Computed values

At the r2SCAN+D3(BJ)+SOC level, Hg_Cd (site 3 of 4) in ordered Mg₀.₁₂₅Cd₀.₅Zn₀.₃₇₅S (#6) (on 1 of 8 sublattice sites) (remark: doubtful: it includes the strain energy of another functional's geometry) shows a substitution energy of 1.14 eV.
At the GAM level, Zr_Sc in SrScSb (strontium scandium antimonide) (#139) (on 1 of 10 sublattice sites) (remark: doubtful: it includes the strain energy of another functional's geometry) shows a substitution energy of 0.42 eV.
According to MACE-MPA-0 (machine-learned potential), Cr_Sn in ordered chalcopyrite zinc tin phosphide (on 1 of 8 sublattice sites) has a substitution energy of 0.86 eV.
At the r2SCAN level, Sb_Hg in ordered Cd₀.₅Hg₀.₅Te (#156) (on 1 of 9 sublattice sites) (remark: doubtful) shows a substitution energy of 1.65 eV.